Simulation summary

ordered Ge$_{0.125}$Si$_{0.875}$ (Pmn2$_1$, #31), neutral Si-on-Ge antisite defect, 32-atom simulation cell, Si-rich chemical potentials | MACE-MPA-0 (machine-learned potential) | energy of formation -0.01 eV
Sn$_4$CuAu$_2$ (C2/m, #12), neutral native Sn interstitial, relative to the pure elements, supercell of 28 atoms | r2SCAN | energy of formation 1.88 eV
Ru2NiAl2 (I4mm), neutral Ni-on-Al antisite (14-fold site), 25-atom cell, from the pure elements | LDA (remark: doubtful: it includes the strain energy of another functional's geometry) | energy of formation 1.58 eV
ordered Ga$_{0.125}$Al$_{0.875}$N (Amm2, #38), neutral Ga-on-Al antisite defect (site 5 of 5), relative to the pure elements, supercell of 64 atoms | LDA (remark: doubtful: it includes the strain energy of another functional's geometry) | energy of formation 2.35 eV
In2Ga2STe5 (Cm), neutral Ga vacancy (site 2 of 2), 30-atom cell, from the pure elements | LDA (remark: doubtful: it includes the strain energy of another functional's geometry) | energy of formation 1.55 eV
Au$_2$MgO$_4$ (C2/c, #15), neutral vacant Mg site, relative to the pure elements, supercell of 28 atoms | r2SCAN | energy of formation 8.64 eV
Ni$_4$La$_2$GeSi$_3$ (P-4m2, #115), neutral vacant La site, relative to the pure elements, supercell of 30 atoms | AM05 (remark: doubtful: it includes the strain energy of another functional's geometry) | energy of formation 4.91 eV
FeTl$_2$LiF$_6$ (Fm-3m, #225), neutral vacant Tl site, relative to the pure elements, supercell of 40 atoms | PBEsol | energy of formation 2.61 eV
Ni$_3$IrSc$_2$ (R-3m, #166), neutral vacant Ir site, relative to the pure elements, supercell of 24 atoms | AM05 (remark: doubtful: it includes the strain energy of another functional's geometry) | energy of formation 3.24 eV
Sn$_4$Ni$_2$Pt (R-3m, #166), neutral native Sn interstitial, relative to the pure elements, supercell of 28 atoms | r2SCAN+SOC (remark: doubtful: it includes the strain energy of another functional's geometry) | energy of formation 2.57 eV
Zn$_3$Cd$_4$S$_4$Se$_3$ (R3m, #160), neutral vacant Cd site (site 1 of 4), relative to the pure elements, supercell of 42 atoms | PET-OMat-S (machine-learned potential) | energy of formation 3.39 eV
Ga4Al2PAs5 (R3), neutral Al vacancy (site 2 of 2), 48-atom cell, from the pure elements | r2SCAN | energy of formation 4.22 eV